gaseous Sb(CF3)⁻, doublet, anion of: (trifluoromethyl)antimony by ωB97X-D3(BJ) => Sb–C interatomic distance 2.216 Å
gaseous SbMe2(SMe)⁺, doublet, cation of: (methanethiolato)dimethylantimony by ωB97X-D3(BJ) => central atom–ligand distance d(Sb–C) 2.107 Å, Sb–S interatomic distance 2.324 Å, angle C-Sb-C 108 deg, min ∠C-Sb-S 103 deg, largest angle subtended at Sb by C and S 108 deg
gaseous SbMe2(NCO) by PBE0-D3(BJ) => Sb-L bond length (L bound through C) 2.142 Å, Sb-L bond length (L bound through N) 2.046 Å, intrinsic atomic orbital charge on the central Sb 0.96 e, Bader partial charge on the Sb centre 1.34 e
gaseous Sb(vinyl)2, name: divinylantimony by ωB97X-D3(BJ) => central atom–ligand distance d(Sb–C) 2.105 Å, angle C-Sb-C 95 deg
gaseous SbMe2(OH) by PBE0-D3(BJ) => Sb-L bond length (L bound through C) 2.143 Å, Sb-L bond length (L bound through O) 1.982 Å, intrinsic atomic orbital charge on the central Sb 0.99 e, Bader partial charge on the Sb centre 1.34 e
gaseous Sb(tBu)3 by PBE0-D3(BJ) => Sb-L bond length (L bound through C) 2.224 Å, intrinsic atomic orbital charge on the central Sb 0.57 e, Bader partial charge on the Sb centre 0.94 e